{"compound": "HfV2P", "space_group": "Cmcm", "system": "(100) surface, 8.3 Å film", "method": "hybrid DFT (HSE06)", "remark": "doubtful: it includes the strain energy of another functional's geometry", "E_surf [J m⁻²]": 2.82}
{"compound": "Ni₂Ir₅Fe₂(1 1 0)", "space_group": "C2/m", "system": "10.6-Å-thick slab", "method": "OFR2", "remark": "not the ground state; doubtful: it includes the strain energy of another functional's geometry", "E_surf [J m⁻²]": 2.92}